According to MACE-MPA-0+D3(BJ) (machine-learned potential), GeSi₂N₄ in Pm, monoclinic has an energy of formation of -0.92 eV/atom.
At the PBEsol level, molybdenum replacing tantalum (Mo(Ta)) (site 1 of 2) in Ta₂LiNaO₆ in R3, rhombohedral (1 in 8) shows a lattice constant a of 5.345 Å, a lattice constant c of 13.68 Å, a mean distance from the doped site to its 6 nearest neighbours of 1.944 Å and a change in volume per atom of -0.392 %.
According to HSE06@PBE, a sheet of SnHf₂O₆ has an electron affinity of 4.07 eV.
At the r²SCAN+SOC level, Ga substituting for Sn (site 1 of 2) in Sn2Si3C2Ge3 in P1 (1 in 6) (remark: doubtful: it includes the strain energy of another functional's geometry) shows a substitution energy of -0.73 eV.
According to PBEsol, silicon replacing germanium (Si(Ge)) (10-fold site) in MoGe₂ in Pnma, orthorhombic (6.25% Si) has a lattice constant a of 6.307 Å, a lattice constant b of 3.427 Å, a lattice constant c of 8.543 Å, a mean distance from the doped site to its 10 nearest neighbours of 2.756 Å and a change in volume per atom of -0.560 %.
As measured, SnSe2 (P-3m1) has an electron affinity of 5.18 eV (n-type). At the r²SCAN+rVV10 level, a sheet of 1T-SnSe2 in P-3m1 (4 layers) shows an electron affinity of 5.35 eV.
At the r²SCAN level, Pt3Ge2 in Cmcm (remark: doubtful: it includes the strain energy of another functional's geometry) shows an energy of formation of -0.44 eV/atom.
At the LDA level, indium replacing cadmium (In(Cd)) (site 1 of 3) in ZnCdSSe in P3m1, trigonal (1 in 9) shows a lattice constant a of 3.996 Å, a mean distance from the doped site to its 4 nearest neighbours of 2.556 Å and a change in volume per atom of 1.126 %.
According to PBE+D4, a sheet of SbGaSe₂Te in R3m, rhombohedral (2 layers) has a cleavage energy of 0.52 J/m2.
According to r²SCAN, AuPdSrGe₂ in F222, orthorhombic has a density of 8.645 g/cm³, a mean distance to the nearest neighbour of 2.738 Å, a mean distance from Pd to its 4 nearest neighbours of 2.582 Å and a mean distance from Au to its 4 nearest neighbours of 2.582 Å.
Experimentally, SiO2 (amorphous) has a mean surface energy of 0.26 J/m² (296 K, total surface energy (enthalpy), heat of solution). According to non-SCC DFTB (tight binding), rutile-type SiO₂(110) (9.0 Å film) has a surface energy of 0.68 J/m2.
At the LDA level, a sheet of 2H graphite (C) (1 layer) shows a lowest optical phonon at the zone centre (negative if imaginary) of 895.2 cm⁻¹.